Calculated properties

* hydroxylated α-Al₂O₃ (0001) facet with bridge-bonded OH at a surface concentration of 15.3/nm², surface Al atom (bonded to 5 O; 1.4 Å below the adsorbate-free surface's top heavy atom) beside intact adsorbed MoOCl4, adsorbate coverage of 0.73 per nm²: PBEsol ΔSCF on r2SCAN+rVV10 geometries (remark: its lab check passed, but had no case like this; its calibration, in a metal, may not carry over; a bond of the surface opens) Al 2p3/2 core ionization energy (relative to the vacuum level of the surface with no adsorbate, calibrated using one experimental peak) 77.71 eV